a free-standing ZrO2 slab (parent phase: polar orthorhombic Pca21, orientation: (001), cation layers: 6) (c-axis polarization, 1×2 cell (53 Å²) containing 1 O vacancy and 2 In in place of Zr, the dopants in the outermost cation plane on the P− side, with 2 OH⁻ adsorbed on P+ and 2 H⁺ on P−) was studied in r2SCAN+rVV10 (remark: not checked against measurements; sensitive to the arrangement of H), where its change in vacuum-level offset upon doping (positive-polarization face minus negative-polarization face) equals -0.09 eV.
Ga randomly substituted for Si in NiSi (#62) (Si-site fraction 24%, overall site fraction 12.0/100) was studied in LDA on PBEsol geometries (remark: a cell changed shape, which a film might not allow), where its electronic density of states at the Fermi energy, N(E_F) equals 0.25 states/(eV atom).
Within r²SCAN, Ge on Ga's site with added H near the interface of Si3N4 on the polar faces of GaN (3.2 Å into the GaN from interface 1, the Ga face, (0001), of GaN against Si3N4) (remark: one site in one model; the passivant doesn't stay bonded at the defect; its depth differs with its charge; not checked against measurements) is found to have a hydrogen binding energy (positive when bound, relative to the free atom) for a charge-conserving reaction at q = +1 of 0.73 eV.
Within optB88-vdW//rev-vdW-DF2, the elementary step chd* → cyclo[CH2CHCHCHCHCH]* + H* on Rh(111) with coadsorbed PF3 at 3.0 per nm² (1.01 nm² cell, chd: 1,3-cyclohexadiene) (remark: the same calculation in rev-vdW-DF2 missed its lab check on clean surfaces' barriers; the saddle is mainly another motion than the bond's breaking) is found to have a forward barrier E_a,fwd, referenced to the adsorbed reactant of 0.39 eV.
Fe diffusing by the vacancy mechanism in TiSi2 (#63) (substituting for Ti, with an Ti vacancy partner, cell setting a < c < b) was studied in PBEsol on r2SCAN geometries (remark: not checked against measurements), where its E_b(solute–vacancy), with E_b > 0 for attraction equals 0.08 eV.
an As vacancy near the interface of pseudomorphic In0.5Al0.5As on In0.5Ga0.5As(001) (0.7 Å into the In0.5Ga0.5As from interface 1, at a site bonded to 1 Al + 1 Ga + 2 In) was studied in HISS (remark: one site in one model; shallow levels aren't counted), where its charge state stable throughout the band gap of In0.5Ga0.5As equals 1 e.
One impact of a neutral 15 eV Ar atom on monolayer WS2 (θ_in = 0°, aimed 0.1 Å from the uppermost W atom along a line 1.77 Å and 1.80 Å from top S atoms, surface at 0 K, depth below the host's top atom, negative if above) was studied in r2SCAN molecular dynamics (remark: one trajectory, not a mean), where its kinetic energy of the projectile at t = 1.3 fs equals 15.02 eV, its kinetic energy of the projectile at t = 8.9 fs equals 14.86 eV, its kinetic energy of the projectile at t = 16.7 fs equals 13.71 eV, its kinetic energy of the projectile at t = 25.2 fs equals 9.26 eV, its kinetic energy of the projectile at t = 31.6 fs equals 4.33 eV and its kinetic energy of the projectile at t = 50.4 fs equals 0.18 eV.
Within transition-state theory on HSE06-D3(BJ)//r2SCAN+rVV10 with a ωB97M-V cluster correction, the etch step (*O)3SiF + H2O(g) → (*O)2SiF(OH) + *OH (H2O breaking the Si-O back bond) on α-cristobalite SiO2(101) at 4.9 NH2/nm² (computational cell spanning 1.63 nm² in the surface plane) (remark: r2SCAN+rVV10 missed its lab check on barriers; the surface is metastable, as it has a lower form) is found to have a log base 10 of the number of barrier crossings per second per open site from the gas at 25 °C and 1 Torr of -15.2, a log base 10 of the number of barrier crossings per second per open site from the gas at 250 °C and 1 Torr of -8.1, a log base 10 of the number of barrier crossings per second per open site from the gas at 600 °C and 1 Torr of -4.2, a log10(k/s⁻¹) for barrier crossing from the adsorbed state at 25 °C of -12.1, a log10(k/s⁻¹) for barrier crossing from the adsorbed state at 250 °C of -2.0 and a log10(k/s⁻¹) for barrier crossing from the adsorbed state at 600 °C of 3.4.
an O vacancy with added H near the interface of monoclinic HfO2(001) on amorphous SiO2 (0.8 Å into the monoclinic HfO2 from interface 2) was studied in HSE06 (remark: one site in one model), where its net spin magnetic moment in charge state +1 equals 0.00 μB, its closest-neighbor bond length of the H atom, to Hf, charge state +1 equals 1.969 Å and its IAO atomic charge of H for the defect in charge state +1 equals -0.35 e.
Within RPBE//rev-vdW-DF2, the surface reaction Ir(acac)(CO)2* -> Ir(CO)2* + acac* on the (111) surface of Ir precovered with 5.6 CO per nm² (1.61 nm² cell, acac: acetylacetonate) (remark: DFT didn't follow the whole path) is found to have an E_a,app (from the gas-phase reactant) of 2.22 eV.
Within HSE06 ΔSCF on r2SCAN+rVV10 geometries, a surface Hf atom (bonded to 6 O, and to Se of the adsorbate; 1.3 Å below the adsorbate-free surface's top heavy atom; one of 2 alike) beside reacted H2Se (split into HSe (on Hf) and H (on O)) on clean monoclinic HfO2(-111) slab (θ = 0.76 nm⁻²) (remark: its lab check passed, but had no case like this; its calibration, in a metal, may not carry over; other products may be lower; less sure for a transition metal in a compound) is found to have a Hf 4f7/2 binding energy (referenced to the vacuum level of the adsorbate-free surface, calibrated to one measured line) of 21.54 eV.
Within HSE06 on r2SCAN geometries, an O atom (bonded to 1 In, 1 Ga and 1 Zn; 2.89 Å from the defect) at an O vacancy holding two H (charge 0; as two H on metals; the missing O was bonded to 1 In, 1 Ga and 1 Zn; nearest metals Ga at 1.7 Å, Zn at 2.0 Å, In at 2.6 Å, Zn at 3.0 Å and In at 3.6 Å) in InGaZnO4 (amorphous, low density, 5.24 g/cm³) (remark: such values missed their lab check; a learned potential made the glass; includes a lasting rearrangement of the glass) is found to have a ¹⁷O quadrupolar coupling constant C_Q of -4.28 MHz.
Within harmonic transition-state theory on RPBE//rev-vdW-DF2, the reaction Co(EtCp)2* → Co(EtCp)* + (EtCp)* on Si-terminated CoSi2(111) precovered with 8.1 H per nm² (1.49 nm² cell) (remark: the layer has a lower arrangement that the search missed; any barrier to entering the layer is left out; the saddle is mainly another motion than the bond's breaking; may be too fast, as any rise to the separated fragments isn't counted) is found to have a log10 of the reactive sticking probability at 300 °C, assuming no blocking by the layer of -20.3.
An O atom (neighbours In at 2.06 Å (which has 5 O), In at 2.10 Å (5 O), In at 2.15 Å (6 O)) in amorphous In-Zn mixed oxide with a molar In-to-Zn ratio of 5:1 (non-defective cell, melt-quench realization 3) was studied in LAK ΔSCF on r2SCAN geometries (remark: not checked against measurements; a learned potential made the glass), where its ΔE_B(O 1s) with respect to the pristine-film O average equals -0.08 eV.
The band of the antisymmetric deformation of GeH3 bonded to Ge (mixed with the antisymmetric deformation of GeH3 bonded to Si; 2 modes per cell) at the reacting site after the step Ge2H6(g) → GeH3* + GeH3* (at the two atoms of one dimer (bare Si and bare Ge)) on Si(001)-(2×1) slab with the remaining surface sites passivated by hydrogen (cell covering 2.4 square nanometres) was studied in rev-vdW-DF2 (remark: the product may have lower forms), where its intensity-weighted mean harmonic frequency equals 846 1/cm.
A Zn atom (bonded to 4 O; 3.11 Å from the defect) at an O vacancy (charge +2; the missing O was bonded to 1 Ga and 3 Zn; nearest metals Ga at 1.8 Å, Zn at 2.2 Å, Zn at 2.3 Å, Zn at 2.3 Å and Zn at 3.1 Å) in amorphous Ga-Zn mixed oxide with a molar Ga-to-Zn ratio of 1:2 was studied in r²SCAN (remark: not checked against measurements; a learned potential made the glass; without the cell's charged background, about 0.2 eV higher per unit of positive charge; with the core hole its sign may differ), where its initial-state Zn 1s core-level binding energy shift relative to the Zn average in the defect-free film equals -0.46 eV and its Zn 1s binding energy shift without final-state effects, relative to the same atom in the absence of the defect equals 0.20 eV.